Simulation summary

At the r2SCAN level, an H atom (neighbours Ga at 1.65 Å (which has 3 O), In at 1.88 Å (4 O); nearest O at 2.72 and 2.77 Å) at an O vacancy holding two H (charge +1; as two H on metals; the missing O was bonded to 2 In and 1 Ga; nearest metals Ga at 1.7 Å, In at 2.1 Å, Zn at 3.1 Å, In at 3.3 Å and Zn at 3.3 Å) in amorphous In-Ga-Zn oxide (In:Ga:Zn = 5:1:6) (remark: a learned potential made the glass; the structure isn't a minimum in HSE06; this form is never the stable one in HSE06) shows a ¹H isotropic hyperfine coupling constant of 2.1 MHz, a principal hyperfine parameter Aii of ¹H (smallest in magnitude) of 0.3 MHz, a ¹H HFCC (intermediate-magnitude principal component) of -0.6 MHz and a largest-magnitude principal value of the ¹H hyperfine tensor of 6.5 MHz. According to r²SCAN+rVV10, (0001)-oriented α-phase Al₂O₃ (initially adsorbate-free) with 2 Br substituted per O removed, at 0.7 O removed per nm² (1.37 nm² surface cell) (remark: from a provisional projection) has an initial-state average ICOHP of the back bonds to O left unbroken, for surface Al that gains 1 added Br neighbours of -6.94 eV and a ⟨ICOHP⟩ of intact Al–O backbonds, after modification, surface Al with 1 added Br of -5.83 eV. According to r²SCAN on r²SCAN+rVV10 geometries, a C atom (in C2H5O; bonded to 2 H, O and C) of reacted EtOH (split into C2H5O (on Zn) and H (on O)) on hydroxylated (0001) surface of wurtzite ZnO with 5.6 bridging OH groups per nm² (coverage = 0.92/nm2) (remark: the slab has an unscreened polarization field; other products may be lower) has a ground-state QTAIM charge of C of 0.65 e, a Bader charge of C with the core hole (hole charge included) of -0.54 e and an adsorbate Bader electron gain in the core-hole state (overstates charge transfer) of 0.17. At the r²SCAN on HSE06 geometries level, Cr on Ga's site in InGaZnO4 (P2/m) (Ga and Zn ordered in rows, charge +2, spin 1/2, about Cs symmetry, nucleus: O with 1 Cr at 1.76 Å, 1 Ga at 2.02 Å and 1 Zn at 2.12 Å, 1.76 Å from the atom with the most spin, mean of 2 alike) shows a CQ(¹⁷O) of 5.61 MHz and a N↑ − N↓ in the atom's Voronoi cell of 0.031 electrons. According to one-shot HSE06 on r²SCAN+rVV10 orbitals and geometries, a Pca2_1 Hf₀.₅Zr₀.₅O₂ (001) slab in vacuum (4 cation layers) (P along c, Hf and Zr ordered on alternate planes, F⁻ adsorption on the positive side and F-for-O substitution on the negative side, 1 of each per 26 Å²) (remark: not checked against measurements; rough, as the bare film leaves this phase) has a formation energy per surface charge pair from the bare film and HF, with H₂O as byproduct (negative values are favorable) of -1.238 eV. At the transition-state theory on optB88-vdW//r²SCAN+rVV10 level, 1,2,4-triazole adsorbed on bare Mo(110) (1.12 nm² cell) (remark: not checked against measurements) shows an Arrhenius activation energy for molecular desorption (250 °C) of 2.03 eV, a log10 of the rate constant for non-dissociative desorption in s⁻¹ at 150 °C of -5.7, a log10 of the rate constant for non-dissociative desorption in s⁻¹ at 250 °C of -1.0, a log10 of the rate constant for non-dissociative desorption in s⁻¹ at 350 °C of 2.1 and a log10 of the rate constant for non-dissociative desorption in s⁻¹ at 450 °C of 4.3. At the PBEsol level, substitutional Ga solute on the Ru site at the core of a basal-slip ⟨a⟩ edge dislocation in ruthenium (P6₃/mmc) (b = 1/3⟨11-20⟩, line direction ⟨1-100⟩, slip plane (0001), one defect per 9.3 Å of dislocation line) shows a nearest-neighbor distance of Ga at the dislocation core of 2.49 Å, a q_Löwdin(Ga) at the dislocation core of -0.73 e, a distance from the dislocation core center to the most stable site of 1.8 Å and a Voronoi excess volume of its most favourable core site before segregation of 8.9 %. At the HSE06 on r²SCAN geometries level, an O atom (bonded to 2 In and 1 Zn at 1.95 to 2.12 Å) in amorphous In-Ga-Zn oxide (In:Ga:Zn = 3:1:1) (defect-free, quenched sample 4) (remark: such values missed their lab check; a learned potential made the glass) shows a ¹⁷O quadrupole coupling constant (C_Q) of 5.29 MHz. According to r²SCAN-D4//ωB97X-D3(BJ), the gas-phase dissociation IrOCl4 → IrCl4 + O (remark: not checked against measurements) has a bond strength (BDE, 0 K) of 3.31 eV. At the optB88-vdW//r²SCAN+rVV10 level, the reaction O-H* + Hf(NEtMe)4 → O-Hf(NEtMe)3* + HNEtMe (Hf(NEtMe)4 = tetrakis(ethylmethylamido)hafnium) at a full inhibitor layer of (dimethylamino)trimethylsilane (bound by SiMe3(NMe2) + H* → SiC3H9* + C2H7N; 2.8 per nm²) on non-crystalline SiO₂ with 4.1 surface OH groups per square nanometer (1.45 nm² supercell) (remark: not checked against measurements; one patch of a glass that a learned potential made; the slab has a lower form) shows a reaction energy with the products still adsorbed, referenced to the separated reactants of 0.46 eV. According to r²SCAN+rVV10, a freestanding rutile-type GeO₂ (P42/mnm) nanosheet with (101) faces and a thickness of 6 cation layers (2×1 lateral supercell (A = 46 Å²), top and bottom surfaces each carrying 1 NH₃) (remark: not checked against measurements; sensitive to the arrangement of H) has an absolute value of the vacuum-level discontinuity across the film of 0.00 eV and an ionisation energy minus that of the adsorbate-free film (taken from the bulk valence band edge, mean of both sides) of -1.67 eV. At the BEEF-vdW on rev-vdW-DF2 geometries level, an ordered monolayer of the amine C4H11N (R-NH2 → RNH2*, R = butyl) on bare Cu(100) (remark: this kind of calculation missed its lab check; at one density or more, not every molecule is bonded to the surface) shows a SAM packing density with the lowest energy per adsorbate (3.94 vs 4.51 vs 5.26) of 4.51 molecules/nm². According to r²SCAN ΔSCF on r²SCAN+rVV10 geometries, an O atom (bonded to H and C, and to Si of the surface; donating an H bond to O) of intact adsorbed acetylacetone (enol) on NiSi(010) (clean surface, Pnma indexing, b = shortest axis) (coverage = 0.89/nm2) (remark: not checked against measurements; the thin slab distorts; the surface is metastable, as it has a lower form) has a core-level O 1s binding-energy shift (relative to O bonded to H and C in gaseous Hacac, after adding the adsorbate-free surface's work function) of -0.60 eV, an initial-state part of the O 1s shift (relative to O bonded to H and C in gaseous Hacac, after adding the adsorbate-free surface's work function) of 2.11 eV and a final-state (screening) part of the O 1s shift (relative to O bonded to H and C in gaseous Hacac, after adding the adsorbate-free surface's work function) of -2.71 eV. At the r²SCAN-D4/SMD//B3LYP-D4 level, HF-induced splitting of GeH(SiH₃)F-SiH₃ (SiGe model cluster) at its Ge–Si bond under aqueous conditions (3 additional explicit H₂O, etchant at 1 mol L⁻¹, associative reaction path) (remark: this method missed its lab check) shows a Gibbs free energy of association of the separated reactants into the reactant complex at 25 °C of 20.7 kJ mol⁻¹, a relative Gibbs energy of the intermediate adduct (25 °C, separated reactants taken as zero) of 31.3 kJ mol⁻¹, a ΔG‡ of the second TS (Ge–Si scission with H transfer, 25 °C) measured from the separated reactants of 148.0 kJ mol⁻¹ and a Gibbs energy ΔG of the post-reactive complex relative to the reactants at infinite separation (25 °C) of -0.6 kJ mol⁻¹. At the optB88-vdW//rev-vdW-DF2 level, an adsorbed layer of NH on Si-terminated NiSi₂(111) (surface cell area 1.15 nm²) (remark: not checked against measurements; the surface itself rearranges; at best metastable in rev-vdW-DF2) shows an average formation energy per adsorbate with respect to NH₃ and H₂ gases, 9.5 adsorbates/nm² of -0.09 eV and an average formation energy per adsorbate with respect to NH₃ and H₂ gases, 13.0 adsorbates/nm² of 0.12 eV. According to ωB97M(2)//PBE0-D3(BJ), the gas-phase reaction Te(NEtMe)2 → Te(NHMe)(NEtMe) + C2H4 (remark: not checked against measurements) has a one-step enthalpy of the transition state relative to the reactants at 298 K of 267.1 kJ mol⁻¹.